| Compound | Space group | Theory | Remark | Result | experiment |
|---|---|---|---|---|---|
| Ca4AgAuCu8As6 | I-42m | r2SCAN meta-GGA | - | density 6.673 g/cm³; mean distance to the nearest neighbour 2.560 Å; lattice constant a 5.834 Å; lattice constant c 20.81 Å; mean distance from Ag to its 4 nearest neighbours 2.538 Å; mean distance from Au to its 4 nearest neighbours 2.536 Å | - |
| TaNb3Pt8 | Immm | r2SCAN meta-GGA | - | density 17.24 g/cm³; mean distance to the nearest neighbour 2.745 Å; lattice constant a 4.805 Å; lattice constant b 8.428 Å; lattice constant c 9.610 Å; mean distance from Ta to its 10 nearest neighbours 2.777 Å | - |
| monoclinic barium calcium cobalt germanide BaCaCo5Ge4 | Cm, #8 | GGA-PBEsol | - | density 6.766 g/cm³; mean distance to the nearest neighbour 2.421 Å; lattice constant a 12.07 Å; lattice constant b 3.952 Å; lattice constant c 8.774 Å; β of the conventional cell 116.5 ° | - |
| Ag2FeSnSe2S2 | Pc | GGA-PBEsol | not the ground state | density 5.398 g/cm³; mean distance to the nearest neighbour 2.365 Å; lattice constant a 6.709 Å; lattice constant b 7.061 Å; lattice constant c 10.39 Å; β of the conventional cell 130.0 ° | - |
| orthorhombic AuAgCs2Br5Cl | Fmm2, #42 | r2SCAN meta-GGA | - | density 4.964 g/cm³; mean distance to the nearest neighbour 2.734 Å; lattice constant a 10.82 Å; lattice constant b 11.64 Å; lattice constant c 10.68 Å; mean distance from Cl to its nearest neighbour 2.356 Å | - |
| Sr3SnGe2F18 | Immm | HSE06 hybrid DFT | - | density 3.073 g/cm³; mean distance to the nearest neighbour 1.921 Å; lattice constant a 6.033 Å; lattice constant b 8.570 Å; lattice constant c 18.16 Å; mean distance from Sn to its 6 nearest neighbours 1.964 Å | - |
| monoclinic Pb3SnPd8Y2Mg2 | Cm, #8 | r2SCAN meta-GGA | - | density 10.03 g/cm³; mean distance to the nearest neighbour 2.782 Å; lattice constant a 15.84 Å; lattice constant b 4.715 Å; lattice constant c 8.187 Å; β of the conventional cell 100.1 ° | - |
| cubic strontium titanium tin oxide Sr2TiSnO6 | Fm-3m, #225 | r2SCAN meta-GGA | - | density 5.718 g/cm³; mean distance to the nearest neighbour 2.134 Å; lattice constant a 7.982 Å; mean distance from Sr to its 12 nearest neighbours 2.822 Å | - |
| tetragonal Ti6Fe3CoZn2 intermetallic | I4mm, #107 | r2SCAN meta-GGA | doubtful | density 6.356 g/cm³; mean distance to the nearest neighbour 2.593 Å; lattice constant a 4.294 Å; lattice constant c 18.26 Å; mean distance from Fe to its 8 nearest neighbours 2.591 Å; mean distance from Co to its 8 nearest neighbours 2.597 Å | - |
| hexagonal LaNi4Ga6 intermetallic | P-6m2, #187 | r2SCAN meta-GGA | - | density 7.971 g/cm³; mean distance to the nearest neighbour 2.512 Å; lattice constant a 6.912 Å; lattice constant c 3.988 Å; mean distance from Ni to its 8 nearest neighbours 2.500 Å | - |
| monoclinic ordered Ag2Si0.5Ge0.5Te3 | Cm, #8 | r2SCAN meta-GGA | - | density 5.809 g/cm³; mean distance to the nearest neighbour 2.624 Å; lattice constant a 7.765 Å; lattice constant b 13.15 Å; lattice constant c 7.762 Å; β of the conventional cell 110.6 ° | - |
| tetragonal Ta2MoZn2 intermetallic | P4/mbm, #127 | r2SCAN meta-GGA | doubtful | density 12.43 g/cm³; mean distance to the nearest neighbour 2.496 Å | - |
| BaCa3La2Nb2O12 | Pm | HSE06 hybrid DFT | - | density 5.169 g/cm³; mean distance to the nearest neighbour 2.113 Å; lattice constant a 5.887 Å; lattice constant b 5.949 Å; lattice constant c 8.383 Å; β of the conventional cell 92.28 ° | - |
| orthorhombic La2YAg6Al6 intermetallic | Fmmm, #69 | r2SCAN meta-GGA | - | density 6.199 g/cm³; mean distance to the nearest neighbour 2.744 Å; lattice constant a 6.085 Å; lattice constant b 11.36 Å; lattice constant c 18.22 Å; mean distance from Y to its 16 nearest neighbours 3.429 Å | - |
| hexagonal ordered Mo0.5W0.5Pt2 | P6/mmm, #191 | r2SCAN meta-GGA | - | density 19.07 g/cm³; mean distance to the nearest neighbour 2.610 Å; mean distance from Mo to its 14 nearest neighbours 2.871 Å; mean distance from W to its 14 nearest neighbours 2.870 Å | - |
| hexagonal Hf6HgBiPb intermetallic | P-6, #174 | r2SCAN meta-GGA | - | density 13.82 g/cm³; mean distance to the nearest neighbour 2.906 Å; lattice constant a 7.803 Å; lattice constant c 3.844 Å; mean distance from Bi to its 9 nearest neighbours 3.035 Å; mean distance from Pb to its 9 nearest neighbours 3.021 Å | - |
| monoclinic Pd2La8Se2SO3 | C2/m, #12 | GGA-PBEsol | - | density 7.190 g/cm³; mean distance to the nearest neighbour 2.732 Å; lattice constant a 13.90 Å; lattice constant b 7.814 Å; lattice constant c 8.127 Å; β of the conventional cell 125.2 ° | - |
| tetragonal Mn2Fe2NiPd2 intermetallic | I4mm, #107 | GGA-PBEsol | - | density 9.645 g/cm³; mean distance to the nearest neighbour 2.444 Å; lattice constant a 2.821 Å; lattice constant c 21.34 Å; mean distance from Pd to its 11 nearest neighbours 2.718 Å; mean distance from Ni to its 11 nearest neighbours 2.558 Å | - |
| orthorhombic niobium vanadium sulfide Nb3VS8 | Imm2, #44 | r2SCAN+D3(BJ) | - | density 4.285 g/cm³; mean distance to the nearest neighbour 2.440 Å; lattice constant a 3.309 Å; lattice constant b 24.01 Å; lattice constant c 5.719 Å; mean distance from Nb to its 6 nearest neighbours 2.466 Å | - |
| monoclinic ordered GaTa0.75Nb0.25O4 | C2, #5 | HSE06 hybrid DFT | - | density 7.634 g/cm³; mean distance to the nearest neighbour 1.924 Å; lattice constant a 9.199 Å; lattice constant b 11.16 Å; lattice constant c 6.742 Å; β of the conventional cell 132.6 ° | - |
| FeSnPb2O6 | R3 | r2SCAN+rVV10 | - | density 7.438 g/cm³; mean distance to the nearest neighbour 2.014 Å; lattice constant a 5.277 Å; mean distance from Fe to its 6 nearest neighbours 1.942 Å; mean distance from Sn to its 6 nearest neighbours 2.058 Å | - |
| Ru4Pd2Ni2Si5Ge3 | Cm | r2SCAN meta-GGA | - | density 8.150 g/cm³; mean distance to the nearest neighbour 2.400 Å; lattice constant a 11.19 Å; lattice constant b 6.233 Å; lattice constant c 8.474 Å; β of the conventional cell 131.1 ° | - |
| triclinic LiRbH2Br3Cl | P1, #1 | GGA-PBEsol | - | density 2.992 g/cm³; mean distance to the nearest neighbour 1.970 Å; lattice constant a 5.959 Å; lattice constant b 6.542 Å; lattice constant c 6.604 Å; mean distance from Cl to its nearest neighbour 1.477 Å | - |
| monoclinic In2RbCsAs2O | Cm, #8 | r2SCAN meta-GGA | - | density 5.000 g/cm³; mean distance to the nearest neighbour 2.572 Å; lattice constant a 13.15 Å; lattice constant b 4.337 Å; lattice constant c 8.326 Å; β of the conventional cell 120.8 ° | - |
| monoclinic ordered Ga0.5Al0.5P0.25Sb0.25As0.5 | Pm, #6 | r2SCAN meta-GGA | - | density 4.357 g/cm³; mean distance to the nearest neighbour 2.445 Å; lattice constant a 5.729 Å; lattice constant b 4.059 Å; lattice constant c 8.129 Å; β of the conventional cell 90.04 ° | - |
| orthorhombic zirconium oxide (ZrO2) | Pnma, #62 | r2SCAN meta-GGA | - | density 4.742 g/cm³; mean distance to the nearest neighbour 2.087 Å; lattice constant a 10.17 Å; lattice constant b 3.283 Å; lattice constant c 5.171 Å; mean distance from Zr to its 6 nearest neighbours 2.109 Å | ZrO2 (baddeleyite, P21/c): density = 5.82 g/cm³ (measured specific gravity, natural mineral) |
| monoclinic Ba2EuCu6Al3 intermetallic | C2/m, #12 | GGA-PBEsol | - | density 5.791 g/cm³; mean distance to the nearest neighbour 2.614 Å; lattice constant a 7.410 Å; lattice constant b 12.83 Å; lattice constant c 5.913 Å; β of the conventional cell 114.9 ° | - |
| orthorhombic Ga6N2As3Sb | Pmm2, #25 | r2SCAN meta-GGA | - | density 5.750 g/cm³; mean distance to the nearest neighbour 2.192 Å; lattice constant a 3.763 Å; lattice constant b 11.51 Å; lattice constant c 5.286 Å; mean distance from N to its 4 nearest neighbours 2.059 Å | - |
| rhombohedral ordered NiSi0.125Ge0.875 | R3, #146 | r2SCAN meta-GGA | - | density 8.317 g/cm³; mean distance to the nearest neighbour 2.395 Å; lattice constant a 6.596 Å; lattice constant c 15.99 Å; mean distance from Si to its 7 nearest neighbours 2.413 Å; mean distance from Ge to its 7 nearest neighbours 2.504 Å | - |
| monoclinic ordered Zn0.5Hg0.5Te0.125S0.125Se0.75 | Pm, #6 | r2SCAN meta-GGA | - | density 6.710 g/cm³; mean distance to the nearest neighbour 2.516 Å; lattice constant a 7.240 Å; lattice constant b 4.178 Å; lattice constant c 14.09 Å; β of the conventional cell 99.78 ° | - |
| Ru6Co6Cu3Ni | Fmm2 | GGA-PBEsol | - | density 10.65 g/cm³; mean distance to the nearest neighbour 2.496 Å; lattice constant a 8.272 Å; lattice constant b 10.22 Å; lattice constant c 8.927 Å; mean distance from Cu to its 12 nearest neighbours 2.558 Å | - |
| orthorhombic Sn2PbCaTe2S2 | Imma, #74 | r2SCAN meta-GGA | - | density 5.648 g/cm³; mean distance to the nearest neighbour 3.068 Å; lattice constant a 8.741 Å; lattice constant b 8.753 Å; lattice constant c 12.36 Å; mean distance from Te to its 6 nearest neighbours 3.092 Å | - |